DFT results

r2SCAN gives FeCo₂ (#63) a density of states within about 0.2 eV of the Fermi level of 0.875 states/eV per atom, a spin polarisation near the Fermi level of -72.43 % and a largest spin moment on one atom of 2.808 μB.
PBE+rVV10L gives a (001)-oriented film of TiAl₄ (~10 Å slab cut parallel to the {310} planes of the cubic parent structure) a density of states within about 0.2 eV of the Fermi level of 0.647 states/eV per atom.
optB86b-vdW gives an atomically thin sheet of TaSnSe₄ (#10) (1-layer-thick film) a density of states within about 0.2 eV of the Fermi level of 0.428 states/eV per atom.
rev-vdW-DF2 predicts that a (111)-oriented film of ThTl₃ (thickness ≈ 11 Å, Lu substituted for the outermost Th) (remark: doubtful) has a density of states within about 0.2 eV of the Fermi level of 0.707 states/eV per atom.
PBEsol predicts that WGeSi(010) surface (#63) (thickness t = 12.1 Å) has a density of states within about 0.2 eV of the Fermi level of 0.527 states/eV per atom.
PBE gives Si₃CGe₂(112̄0) surface (#156) (thickness t = 7.3 Å) a density of states within about 0.2 eV of the Fermi level of 0.228 states/eV per atom.
LDA gives Nb₃Te₄(0001) surface (#176) (thickness t = 9.1 Å) a density of states within about 0.2 eV of the Fermi level of 0.876 states/eV per atom.
r2SCAN gives the (010) surface of PdNiSi2 (P21/m) (5.1 Å film) a density of states within about 0.2 eV of the Fermi level of 0.343 states/eV per atom.
r2SCAN predicts that Ni₂GeSi(010) surface (#26) (thickness t = 17.2 Å) has a density of states within about 0.2 eV of the Fermi level of 0.416 states/eV per atom.
r2SCAN predicts that MnCo (#187) has a density of states within about 0.2 eV of the Fermi level of 1.276 states/eV per atom and a mean Fermi velocity of 3.211 10⁵ m/s.
LDA gives ZrTi₂N₃ (#164) a density of states within about 0.2 eV of the Fermi level of 0.371 states/eV per atom.
PBEsol predicts that the (11-20) surface of LaAl2Ge2 (P-3m1) (6.5 Å film) has a density of states within about 0.2 eV of the Fermi level of 0.329 states/eV per atom.
PBE gives rhombohedral Sb(112̄0) surface (thickness t = 17.5 Å) a density of states within about 0.2 eV of the Fermi level of 0.339 states/eV per atom.
revPBE gives rutile VO₂(001) surface (#136) (thickness t = 4.1 Å) a density of states within about 0.2 eV of the Fermi level of 0.634 states/eV per atom.
SCAN predicts that a (112̄0)-oriented film of CaAl₂Si₂ (thickness ≈ 8 Å, Li substituted for the outermost Ca) has a density of states within about 0.2 eV of the Fermi level of 0.410 states/eV per atom.
r²SCAN+rVV10 predicts that lacunar spinel GaTa₄Se₈(001) surface (thickness t = 5.2 Å) has a density of states within about 0.2 eV of the Fermi level of 0.606 states/eV per atom.
WC predicts that LaAuGe(112̄0) surface (#186) (thickness t = 9.0 Å) (remark: doubtful) has a density of states within about 0.2 eV of the Fermi level of 0.263 states/eV per atom.
PBEsol predicts that a (110)-oriented film of Zr₂PdZn (thickness ≈ 10 Å, Co substituted for the outermost Pd) has a density of states within about 0.2 eV of the Fermi level of 1.190 states/eV per atom.
PBEsol predicts that MnP-type PdSi(010) surface (#62) (thickness t = 3.4 Å) has a density of states within about 0.2 eV of the Fermi level of 0.483 states/eV per atom.
r2SCAN gives a (010)-oriented film of FeCoNi (roughly 9 angstroms thick, using the ordered phase's crystallographic axes) a density of states within about 0.2 eV of the Fermi level of 0.890 states/eV per atom, a spin polarisation near the Fermi level of -71.14 % and a largest spin moment on one atom of 3.062 μB.
PBE+D3(BJ) gives the (11-20) surface of BaSi2 (P6/mmm) (12.3 Å film) a density of states within about 0.2 eV of the Fermi level of 0.312 states/eV per atom.
WC gives the (111) surface of L12 Pt3Mn (Pm-3m) (4.5 Å film) (remark: doubtful) a density of states within about 0.2 eV of the Fermi level of 1.132 states/eV per atom and a spin polarisation near the Fermi level of -0.62 %.
PBE gives Mg₂Zn(001) surface (#15) (thickness t = 10.0 Å) a density of states within about 0.2 eV of the Fermi level of 0.346 states/eV per atom.
r2SCAN gives a (111)-oriented film of Be₂B (thickness t ≈ 11 Å) a density of states within about 0.2 eV of the Fermi level of 0.289 states/eV per atom.
r²SCAN+SOC gives Hf₂Zr₃N₅ (#12) a density of states within about 0.2 eV of the Fermi level of 0.313 states/eV per atom.
r2SCAN predicts that CoNiGeSi(100) surface (#4) (thickness t = 4.6 Å) has a density of states within about 0.2 eV of the Fermi level of 0.591 states/eV per atom.
RPBE predicts that MnVO₄ (#65) has a density of states within about 0.2 eV of the Fermi level of 0.331 states/eV per atom, a spin polarisation near the Fermi level of 85.91 % and a largest spin moment on one atom of 3.042 μB.
PBE gives MnTe₂(001) surface (#205) (thickness t = 13.4 Å) a density of states within about 0.2 eV of the Fermi level of 0.564 states/eV per atom, a spin polarisation near the Fermi level of 5.68 % and a largest spin moment on one atom of 3.486 μB.
r2SCAN predicts that Ba₂PdO₃(100) surface (#71) (thickness t = 5.8 Å) has a density of states within about 0.2 eV of the Fermi level of 0.489 states/eV per atom.
rev-vdW-DF2 gives Ti₃AlN₄(112̄0) surface (#156) (thickness t = 4.8 Å) a density of states within about 0.2 eV of the Fermi level of 0.348 states/eV per atom.
PBE predicts that a (110)-oriented film of In₂TeSe (~9 Å slab cut parallel to the {100} planes of the cubic parent structure) has a density of states within about 0.2 eV of the Fermi level of 0.433 states/eV per atom.
r2SCAN gives CsCl-type SrCd(110) surface (thickness t = 14.0 Å) a density of states within about 0.2 eV of the Fermi level of 0.696 states/eV per atom.